With DFT-HSE06, we obtain for a selenium atom occupying an iodine lattice site (Se_I) in H6AlO4I (C2/c, no. 15) (1 in 4) a unit cell dimension a of 9.483 Å, a cell length b of 13.65 Å, a c-axis length of 5.212 Å, an average distance from the dopant site to its 6 nearest neighbors of 2.564 Å and a change in average atomic volume of -2.834 %. Calculations on a mercury atom occupying an aluminum lattice site (Hg_Al) (next to 6 Al, 1 Co, 1 Cu and 3 Rh) in RhCoCu2Al6 (P3m1, no. 156) (1 in 18) with WC (remark: doubtful: it includes the strain energy of another functional's geometry) yield a substitutional energy of 1.2 eV. With r²SCAN+rVV10, we obtain for Ba substituting for La in LaSbO4 (C2/c) (1 in 8) a substitutional energy of 4.7 eV. With DFT-r2SCAN, we obtain for a fluorine atom occupying an oxygen lattice site (F_O) (next to 2 Ir and 1 W) in IrWO5 (Amm2, no. 38) (1 in 20) a substitutional energy of 0.0 eV. Calculations on Fe2Co (11-20) (P-6m2, no. 187) (4.9 Å film) with DFT-PBEsol (remark: doubtful) yield a mean density of states in a window of roughly ±0.2 eV centred on EF of 1.182 states/eV per atom, an electron spin polarization in an energy window around EF of -10.19 % and a max. atomic spin moment ms of 2.879 Bohr magnetons. With DFT-r2SCAN, we obtain for GaAl7P7As (Cm, no. 8) a unit cell dimension a of 25.50 Å, a cell length b of 3.889 Å and a c-axis length of 6.736 Å. Calculations on an iron atom occupying an aluminum lattice site (Fe_Al) in gamma′-trinickel aluminide (Pm-3m, no. 221) (25% Fe) with MS0 yield a mean density of states in a window of roughly ±0.4 eV centred on EF of 0.445 states/eV per atom, an electron spin polarization in an energy window around EF of -41.04 %, a net spin magnetisation per cell of 8.765 Bohr magnetons and a max. atomic spin moment ms of 3.204 Bohr magnetons. With DFT-PBEsol, we obtain for a neutral carbon monovacancy (V_C) in YFe2Ga2C (P4/mmm, no. 123) (24-atom cell) a mean density of states in a window of roughly ±0.4 eV centred on EF of 0.702 states/eV per atom, an electron spin polarization in an energy window around EF of -7.90 %, a net spin magnetisation per cell of 1.032 Bohr magnetons and a max. atomic spin moment ms of 0.232 Bohr magnetons. With WC, we obtain for the (100) surface of SrTe2 (I4/mcm) (3.5 Å film) a valence band maximum below the vacuum level of 4.6 eV. Calculations on In12Ga3SiN14 (I-4, no. 82) with SCAN0 yield a max. atomic spin moment ms of 0.178 Bohr magnetons. Calculations on Mg5SSe4 (Immm, no. 71) with vdW-DF yield a directionally averaged hole effective mass (harmonic mean) of 0.607 m_e. With HISS, we obtain for the (110) surface of half-Heusler VRuSb (F-43m) (12.7 Å film) an electron affinity χ of 4.0 eV.